First-principles data

Cu3Au3Ta2Te8 (R3m), temperature: 300
functional: r²SCAN+rVV10
maximum directional lattice thermal conductivity at 300 K from the Boltzmann transport equation with r2SCAN: 2.02 W/mK
isotope-pure κ$_{ph}$ at T = 300 K, averaged over directions (BTE, r2SCAN): 1.98 W/mK
Γ$_{4ph}$/Γ$_{total}$ of heat-carrying phonons at 300 K (r2SCAN, BTE): 11.9 %
Λ$_{50}$ at 300 K (phonon BTE, r2SCAN): 119.4 nm
BTE-calculated LTC along the a axis at 300 K using r2SCAN: 1.95 W/mK
lattice thermal conductivity along the b axis at 300 K (BTE, r2SCAN): 1.95 W/mK

Rb$_{3}$K$_{3}$NaMg$_{7}$H$_{8}$F$_{13}$ (#25), carriers: holes
functional: HSE
HSE06 hole effective mass along the lightest direction: 0.79 m_0
assured valence-band density of states effective mass at the HSE06 level: 1.13 m_0
N$_{v}$*K* for holes (HSE06): 0.9
assured HSE06 complexity factor for holes: 0.9
smallest HSE06-calculated vertical energy distance from the hole band to the next band near the VB edge: 1.79 eV